First-principles data

crystal  space group  system  theory  average volume per atom [A^3/atom]
BaSrPrSbO6  F-43m  -  r2SCAN  15.8
CuKCl2F  P-1  -  r2SCAN  22.0
Zr4TaWTc4C5  P4mm  -  r2SCAN  13.3
CuLa3O5  P-1  -  r2SCAN  16.9
MoPtO5  P21/c  -  r2SCAN  11.1
Al4Ge3  P-4m2  no spin  r2SCAN  19.9
SnHfCuO5  P1  -  r2SCAN+rVV10  11.7
δ-V2AgO5  -  -  r2SCAN+U  11.8